DFT results

At the r²SCAN+rVV10 level, ZnSiBi$_2$ [I$\bar{4}$2d] shows a T$_{vis}$ (daylight, 10 nm thick film) of 27 %, a Q$_{LSP}$ (−ε′/ε″) at 633 nm of 0.00, a reflectivity at 633 nm of 42 %, a reflectivity difference ΔR between polarisations at λ = 633 nm of 1 points and an a* − b* of -2.4.
According to r²SCAN's bands with HSE06's correction to the gap (with spin-orbit coupling), InGeTe$_3$ [P$\bar{3}$1m] (temperature: 900, carriers: electrons, doping: 19) has a calculated band gap including spin-orbit coupling of 0.82 eV.
At the r2SCAN level, Sn$_7$Ir$_5$ [P$\bar{4}$n2] shows a volume of 20.1 Å³/atom.
At the r²SCANh level, Rb2Ti6O13 [C2/m] (remark: without LO-TO splitting) shows a top zone-centre optical mode of 921 cm⁻¹.
According to r²SCAN+rVV10, Al2 As1 Bi1(001) surface [I4̄2d] has a surface energy of 0.92 J/m^2.
According to r²SCAN+DMFT at 600 K with a fixed double counting, Al$_3$Mn [P6$_3$/mmc] (double counting: fixed, bands: r2scan, kelvin: 600) has a change in resistivity ρ on lowering the assumed scattering rate from Γ to Γ/10 of 21 % and an electronic thermal conductivity κ$_e$ in the paramagnetic state at 600 K from DMFT of 10.9 W m⁻¹ K⁻¹.
According to r2SCAN, Ni$_{16}$Mg$_6$Ge$_7$ [Fm$\bar{3}$m] has a compression modulus of 150 GPa.
According to r2SCAN, Ca3Ta2O8 [I41/a] has a net magnetization of 0.00 μB per atom.
At the Boltzmann equation in the hybrid HSE06 level, Zn$_2$WO$_7$Se [P2$_1$] (temperature: 300) shows an average κ$_L$ at 300 K (HSE06, BTE) of 0.99 W m⁻¹ K⁻¹, a HSE06 Boltzmann-transport lattice thermal conductivity κ$_l$ along the poorest-conducting direction at 300 K of 0.80 W m⁻¹ K⁻¹, a lattice thermal conductivity anisotropy ratio κ$_{max}$/κ$_{min}$ at 300 K (BTE, HSE06) of 1.62, a phonon ⟨Γ/ω⟩ at 300 K (HSE06, BTE) of 5.26 % and a coherence fraction κ$_C$/κ$_L$ at 300 K (HSE06, BTE) of 34.80 %.
At the r2SCAN level, a (100)-oriented IrMo$_5$Ta$_6$ surface [Immm] shows a workfunction of 4.63 eV.
At the ensemble Monte Carlo (on r²SCAN's valleys corrected by HSE06) level, AlSiTe3 [P-31m] (remark: with couplings borrowed from higher states) shows a relative decrease in electron velocity between the peak-velocity field and twice that field of 11 %, an electron v$_d$,max of 0.656 10⁷ cm/s, an electric field to reach 90% of the maximum electron drift velocity of 65 kV/cm, an electron mobility parallel to the electric field (Monte Carlo) of 140 cm²/Vs, an electron ⟨E⟩ at 100 kV/cm of 0.129 eV and an average electron velocity over the first 50 nm at 100 kV/cm of 0.72 10⁷ cm/s.
According to r2SCAN, Al$_3$Ni$_4$Ta [Im$\bar{3}$m] has a net magnetization of 0.00 μB per atom.
According to r²SCAN+rVV10, a (001)-oriented BiSbTe$_3$ surface [P2/m] has a surface energy of 0.16 J/m^2.
According to r2SCAN, perovskite cadmium metastannate has a volume of 12.1 Å³/atom.
According to r²SCAN+rVV10, a (10$\bar{1}$1)-oriented WSn$_3$O$_6$ surface [P6$_3$] (remark: perhaps lowered by a distortion) has a surface energy of 0.39 J/m^2.
At the r2SCAN level, BiLuO$_3$ [R3c] shows a mass per unit volume of 9.40 g/cm³, a decomposition energy (negative if stable) of 42 meV/atom and a cohesive energy per atom of 5.52 eV/atom.
At the r2SCAN level, the (012) surface of ScHf3Si4 [Pm] shows a surface energy of 1.53 J/m^2.
At the r2SCAN level, GaCeSbO$_6$ [P312] shows a κ$_L$ along the highest-κ direction at 300 K (r2SCAN, BTE) of 10.56 W m⁻¹ K⁻¹.
According to r²SCAN+rVV10, PtAsP [P2$_1$3] has a calculated energy gap of 0.86 eV.
According to PBEsol, for the best-conducting or the mean polarisation, Ni$_2$CaGe$_2$ [I4/mmm] (wavelength: 633, thickness: 10) (remark: above a zero of ε1 at 2.11 eV that is too damped to count) has a lowest plasmon resonance energy (max-conductivity or avg. polarization) of 15.50 eV.
At the HSE06 level, SrCaSi [Pnma] shows a calculated smallest valence-to-conduction band separation at the same k-point of 0.81 eV and a calculated band gap including spin-orbit coupling of 0.80 eV.
At the r2SCAN level, AuLi$_3$O$_3$ [P4$_2$/mnm] shows a ΔE$_f$ of -1.50 eV/atom.
At the r²SCAN+U level, Au$_2$BaO$_4$ [I4$_1$/a] shows a four-phonon scattering fraction for heat-carrying modes at 300 K from the Boltzmann transport equation with r2SCAN+U of 5.4 %.
At the the Boltzmann equation for a metal (r²SCAN, scaled by Ziman's formula, with PBEsol's spin-orbit correction) level, Nb2Sn [I4/mmm] shows a Ziman resistivity ρ$_e$-ph at T = 77 K (r²SCAN plus SOC correction, if any) of 3.14 μΩ-cm.
According to r2SCAN, BeZnSe$_2$ [I$\bar{4}$2d] has a κ$_L$ along the highest-κ direction at 300 K (r2SCAN, BTE) of 18.07 W m⁻¹ K⁻¹ and a lattice thermal conductivity enhancement on isotopic purification at 300 K (r2SCAN) of 7.1 %.
At the phonons alone in r²SCAN, at 300 K level, Na3Pd4Ge4 [I-43m] shows an electron λ$_{mfp}$ (300 K, r2SCAN, any SOC correction applied) of 8.0 nm and a phonon-limited electrical resistivity at 300 K (r2SCAN, including any spin-orbit correction) of 27.12 μΩ-cm.
According to r2SCAN, TiVO3 [R-3] has a net magnetization of 0.00 μB per atom.
At the r2SCAN level, a (100)-oriented In$_3$RbS$_5$ surface [P2/m] shows a surface energy of 0.38 J/m^2.
At the Boltzmann equation in PET-MAD, on a structure that the potential relaxed and DFT didn't level, ZnGa2Te4 [I-4] (temperature: 300) shows a MLIP-BTE fraction of phonon thermal conductivity arising from intermode tunneling at 300 K of 0.70 %, a four-phonon scattering fraction for heat-carrying phonons at 300 K (BTE, MLIP) of 6.8 %, a phonon MFP at 50% of cumulative κ$_L$ at 300 K from the Boltzmann transport equation with an MLIP of 105.9 nm, a κ$_{lat}$ (a axis, 300 K, MLIP-BTE) of 5.91 W m⁻¹ K⁻¹, a lattice contribution to the thermal conductivity along b at 300 K (Boltzmann transport, ML interatomic potential) of 5.91 W m⁻¹ K⁻¹ and a c-axis phonon thermal conductivity κ$_{ph}$ at T = 300 K (Boltzmann transport equation, MLFF) of 6.83 W m⁻¹ K⁻¹.
At the r2SCAN level, Y2MgIr2 [Immm] shows a signed spin polarisation of the current (majority +, minority −) of 0.00 %, a lowest plasma frequency ω$_p$ along any direction of 3.03 eV, a maximum plasma frequency over all directions of 4.02 eV, an electron mean free path–resistivity product λρ_0 of 19.2 10⁻¹⁶ Ω m², a ρ × λ (best axis) of 14.7 10⁻¹⁶ Ω m² and a resistivity–mean free path product along the least favorable axis of 28.3 10⁻¹⁶ Ω m².
According to r²SCANh, MgZn2Se3 [Cc] has a static dielectric constant of 8.2.
According to r2SCAN, Hf2IrGe [P21/m] has a ΔE$_f$ of -0.88 eV/atom.